First-principles data

optB88-vdW run on orthorhombic In₃PAsSb (space group Imm2, #44) finished: mean atomic volume = 31.1 A^3/atom
SevenNet-0+D3(BJ) (machine-learned potential) run on orthorhombic CuSiO₃ (space group Pmma, #51) (remark: not the ground state; without LO-TO splitting) finished: highest-frequency Γ mode without LO–TO splitting = 907 cm^-1
TM run on cubic Sr₈RuIr₃ intermetallic (space group Pm3̄m, #221) finished: mean atomic volume = 31.1 A^3/atom
r2SCAN+D3(BJ)-ATM+SOC run on rhombohedral In₇P₄Sb₃ (space group R3m, #160) (remark: doubtful: it includes the strain energy of another functional's geometry) finished: E_form = -0.24 eV per atom